Simulation summary

Calculations on the (101) surface of Mg5IrPd4 (P4/mmm) (9.3 Å film) with HSE yield a density of states N(E) averaged over approximately E<sub>F</sub> ± 0.2 eV of 0.286 states/eV per atom.